## HfSi3O8 in P3m1, using the GeSi3O8 cell parameters
DFT-LDA results
remark: doubtful
hole eff. mass (directional harmonic avg.): 1.572 mₑ

## Mg5Zn2O7 in C2/m
DFT (PBEsol) results
remark: doubtful
hole eff. mass (directional harmonic avg.): 1.078 mₑ